Simulation summary

We ran DFT-LDA on Cs₃LaSc₂S₆ (No. 8) and found that its CsScS₂–CsLaS₂ mixing energy (R3m endmembers as reference) is 18.67 meV/atom.